Simulation summary

HSE06 on r2SCAN geometries run on amorphous InGaZnO4, O atom (bonded to 2 In, 1 Ga and 1 Zn; 3.83 Å from the defect) at interstitial H (charge -1; as a hydroxyl; nearest metals Zn at 2.3 Å, Ga at 2.3 Å, Ga at 2.5 Å, Ga at 2.6 Å and Zn at 2.9 Å) (remark: such values missed their lab check; a learned potential made the glass; it may ionize in a larger cell; metals trap two of the electrons, and in HSE06 such forms are almost never as stable as charge +1; the sign means little, as η is near 1) finished: quadrupole coupling C_Q of ¹⁷O = 2.07 MHz
LAK on r2SCAN geometries run on amorphous phase of In-Ga-Zn-O with 2:1:1 cation stoichiometry, O atom (bonded to 1 In and 2 Zn; 3.70 Å from the defect) at an O vacancy holding one H (charge +1; as H on metal; the missing O was bonded to 3 In and 1 Zn; nearest metals In at 1.9 Å, In at 2.5 Å, Zn at 2.6 Å, In at 2.7 Å and In at 3.3 Å) (remark: such values missed their lab check; a learned potential made the glass; includes a lasting rearrangement of the glass) finished: quadrupole coupling C_Q of ¹⁷O = 3.76 MHz
LAK on r2SCAN geometries run on amorphous phase of In-Ga-Zn-O with 3:1:1 cation stoichiometry, O atom (bonded to 3 In and 1 Zn; 3.09 Å from the defect) at an O vacancy holding two H (charge +2; as one H on metal and a hydroxyl; the missing O was bonded to 2 In and 2 Zn; nearest metals In at 2.0 Å, Zn at 2.2 Å, In at 2.4 Å, Zn at 2.7 Å and Zn at 3.1 Å) (remark: such values missed their lab check; a learned potential made the glass) finished: quadrupole coupling C_Q of ¹⁷O = 3.03 MHz
HSE06 on r2SCAN geometries run on amorphous In2O3 (a-In2O3), O atom (bonded to 3 In at 2.07 to 2.16 Å), defect-free, quenched sample 2 (remark: such values missed their lab check; a learned potential made the glass) finished: quadrupole coupling C_Q of ¹⁷O = 4.19 MHz
LAK on r2SCAN geometries run on amorphous In-Ga oxide (In:Ga = 1:1), O atom (bonded to 2 In and 1 Ga; 2.49 Å from the defect) at an O vacancy holding one H (charge +1; as H on metal; the missing O was bonded to 2 In and 2 Ga; nearest metals In at 2.2 Å, Ga at 2.4 Å, Ga at 2.4 Å, In at 2.8 Å and Ga at 3.4 Å) (remark: such values missed their lab check; a learned potential made the glass) finished: quadrupole coupling C_Q of ¹⁷O = 4.96 MHz
DFT (r2SCAN) run on amorphous In-Ga-Zn oxide (In:Ga:Zn = 1:3:6), O atom (bonded to 1 In, 1 Ga and 1 Zn at 1.85 to 2.30 Å), defect-free, quenched sample 4 (remark: such values missed their lab check; a learned potential made the glass) finished: quadrupole coupling C_Q of ¹⁷O = 4.18 MHz, field-gradient asymmetry η = 0.60
DFT (r2SCAN) run on amorphous phase of In-Ga-Zn-O with 2:2:1 cation stoichiometry, O atom (bonded to 1 In and 2 Ga at 1.80 to 2.17 Å) (the lower in coupling of 2 such), defect-free, quenched sample 3 (remark: such values missed their lab check; a learned potential made the glass; the sign means little, as η is near 1) finished: quadrupole coupling C_Q of ¹⁷O = -4.28 MHz, field-gradient asymmetry η = 0.98
DFT (r2SCAN) run on amorphous phase of In-Ga-Zn-O with 5:1:3 cation stoichiometry, O atom (bonded to 3 In and 1 Zn; 3.47 Å from the defect) at interstitial H (charge +1; as a hydroxyl; nearest metals In at 2.3 Å, In at 2.5 Å, In at 2.6 Å, Ga at 2.6 Å and In at 3.2 Å) (remark: such values missed their lab check; a learned potential made the glass; the sign means little, as η is near 1) finished: quadrupole coupling C_Q of ¹⁷O = 1.57 MHz, field-gradient asymmetry η = 0.97
LAK on r2SCAN geometries run on amorphous ternary oxide containing indium and zinc in a mole ratio of 5 to 1, O atom (of a hydroxyl; neighbours In at 2.13 Å (which has 6 O), In at 2.42 Å (5 O), In at 2.50 Å (6 O), In at 2.62 Å (5 O); H at 1.014 Å; 1.01 Å from the defect) at interstitial H (charge -1; as a hydroxyl; nearest metals In at 2.5 Å, In at 2.6 Å, In at 2.6 Å, In at 2.7 Å and In at 3.0 Å) (remark: such values missed their lab check; a learned potential made the glass; it may ionize in a larger cell; metals trap two of the electrons, and in HSE06 such forms are almost never as stable as charge +1; includes a lasting rearrangement of the glass) finished: quadrupole coupling C_Q of ¹⁷O = -4.26 MHz, field-gradient asymmetry η = 0.11
DFT (r2SCAN) run on amorphous ternary oxide containing gallium and zinc in a mole ratio of 1 to 5, O atom (bonded to 1 Ga and 3 Zn; 3.77 Å from the defect) at interstitial H (charge -1; as a hydroxyl; nearest metals Ga at 2.4 Å, Zn at 2.5 Å, Zn at 2.5 Å, Zn at 2.6 Å and Zn at 3.0 Å) (remark: such values missed their lab check; a learned potential made the glass; it may ionize in a larger cell; metals trap two of the electrons, and in HSE06 such forms are almost never as stable as charge +1; includes a lasting rearrangement of the glass) finished: quadrupole coupling C_Q of ¹⁷O = 1.79 MHz, field-gradient asymmetry η = 0.86
HSE06 on r2SCAN geometries run on amorphous phase of In-Ga-Zn-O with 1:3:2 cation stoichiometry, O atom (bonded to 3 Ga and 1 Zn; to 3 Ga without the defect; 3.72 Å from the defect) at interstitial H (charge -1; as a hydroxyl; nearest metals Zn at 2.2 Å, Ga at 2.5 Å, Ga at 2.7 Å, In at 2.8 Å and Ga at 3.0 Å) (remark: such values missed their lab check; a learned potential made the glass; it may ionize in a larger cell; metals trap two of the electrons, and in HSE06 such forms are almost never as stable as charge +1; includes a lasting rearrangement of the glass) finished: quadrupole coupling C_Q of ¹⁷O = 3.95 MHz
LAK on r2SCAN geometries run on amorphous phase of In-Ga-Zn-O with 3:1:2 cation stoichiometry, O atom (bonded to 2 In and 2 Zn; 3.12 Å from the defect) at interstitial H (charge +1; as a hydroxyl; nearest metals In at 2.6 Å, In at 2.7 Å, In at 2.8 Å, Ga at 2.8 Å and In at 2.9 Å) (remark: such values missed their lab check; a learned potential made the glass) finished: quadrupole coupling C_Q of ¹⁷O = 2.32 MHz